DFT results

[r2SCAN+rVV10] NaLiGeF6 [P312]: volume = 11.5 Å³/atom
[r2SCAN] chalcopyrite lithium indium diselenide: lattice thermal conductivity in its best direction at 300 K by the Boltzmann equation in r2SCAN = 8.52 W/(m K)
[Meep, on r2SCAN] Ba4Bi3O10 [I4/mmm]: contrast of the mask's dense lines = 100 %, mask's difference in best focus between two pitches = 14.3 nm
[Boltzmann equation in r2SCAN] Sr2ScSbO6 [P21/c]: share of the lattice thermal conductivity that is tunnelling between modes in r2SCAN at 300 K = 15 %, ratio of the best direction's lattice thermal conductivity to the worst's at 300 K by the Boltzmann equation in r2SCAN = 1.20, lattice thermal conductivity in its worst direction at 300 K by the Boltzmann equation in r2SCAN = 3.16 W/(m K), mean width of the phonons, as a share of their frequency, in r2SCAN at 300 K = 2.5 %, mean lattice thermal conductivity at 300 K by the Boltzmann equation in r2SCAN = 3.41 W/(m K)
[r2SCAN+U] ScV2O6 [Cm]: formation energy = -2.81 eV/atom
[TASK] Na2Zn2Si2O7 [Ama2]: theoretical excess of the least direct gap over the band gap in TASK = 0.32 eV
[the Bethe-Salpeter equation for an X-ray absorption spectrum (on r2SCAN's bands)] Pr2MoB2O9 [P-1] (remark: at one of O's 9 sites): cross-section at the first peak of the O K edge by the Bethe-Salpeter equation = 1.49 Mb
[r2SCAN+rVV10] zirconium silicon telluride [P4/nmm]: formation energy = -0.92 eV/atom
[r2SCAN+U, with HSE06's ε∞] Fe3PaO8 [Cmmm]: highest vibration at Γ, with the longitudinal shift = 713 cm⁻¹, static birefringence = 1.108
[HSE06] InSiS3 [P-31m]: magnetic moment = 0.00 μB/atom
[r2SCAN+U] MgFeTi4O10 [Amm2]: bulk modulus = 181 GPa
[r2SCAN with independent particles and HSE06's gap, at 589 nm] Bi14MoO24 [P1], gap: HSE06, wavelength: 589, thickness: 500: refractive index at 589 nm, if that lies below the direct gap = 2.344, birefringence at 589 nm, if that lies below the direct gap = 0.013
[r2SCAN] Pt3S2 [R32], (01-12) surface (remark: perhaps lowered by a distortion): surface energy = 0.28 J/m2
[r2SCAN] HfZr2Bi3 [Cmcm]: volume = 25.1 Å³/atom
[r2SCANh] HfSnO4 [P2/c]: theoretical least direct gap = 5.19 eV, theoretical band gap with spin-orbit coupling = 5.13 eV, density = 8.33 g/cm³, energy above competing phases = 30 meV/atom
[r2SCAN+rVV10] Zn2In2S5 [P63mc]: bulk modulus = 63 GPa
[r2SCAN+U] 2H-silver cobalt oxide: density = 7.57 g/cm³, energy above competing phases = -84 meV/atom
[r2SCAN] Ti4Al2CO [P-3m1]: resistivity at 300 K of a square wire 8 nm wide in r2SCAN, with any correction for spin-orbit coupling = 42.0 μΩ cm, Drude lifetime of the electrons at 300 K in r2SCAN, with any correction for spin-orbit coupling = 16.7 fs, phonon-limited resistivity at 77 K by Ziman's formula in r2SCAN, with any correction for spin-orbit coupling = 2.95 μΩ cm, plasma energy in r2SCAN, with any correction for spin-orbit coupling = 2.81 eV, rise of the phonon-limited resistivity with temperature at 300 K in r2SCAN, with any correction for spin-orbit coupling = 0.424 % per K, ratio of the highest to the lowest resistivity by direction in r2SCAN, with any correction for spin-orbit coupling = 5.17
[r2SCAN+rVV10, for one domain at 0 K] Bi2TeS2 [R3m]: size of the longitudinal piezoelectric coefficient d along c = 17.4 pC/N
[r2SCAN] wurtsalt ZnZrN2 [P3m1]: lattice thermal conductivity along a at 300 K by the Boltzmann equation in r2SCAN = 8.24 W/(m K), lattice thermal conductivity along b at 300 K by the Boltzmann equation in r2SCAN = 8.24 W/(m K), lattice thermal conductivity along c at 300 K by the Boltzmann equation in r2SCAN = 7.34 W/(m K), free path beyond which half of the heat is carried at 300 K by the Boltzmann equation in r2SCAN = 21.0 nm, mean lattice thermal conductivity with one isotope of each element at 300 K by the Boltzmann equation in r2SCAN = 8.12 W/(m K), share of the heat-carrying phonons' scattering that is by four-phonon collisions at 300 K by the Boltzmann equation in r2SCAN = 10.0 %
[HSE06] SmLuO3 [Pnma] (remark: 4f levels left out): theoretical least direct gap = 6.17 eV, theoretical band gap with spin-orbit coupling = 6.04 eV
[r2SCAN+rVV10, Reuss's bound at 300 K] Ta3Te4Se2 [C2/m]: Reuss bulk modulus at 300 K by r2SCAN = 26.0 GPa
[HSE06] TbAgOSe [P4/nmm] (remark: 4f levels left out): theoretical least direct gap = 1.98 eV, theoretical band gap with spin-orbit coupling = 1.88 eV
[r2SCAN] AuTl8 [I4/mmm]: formation energy = 0.02 eV/atom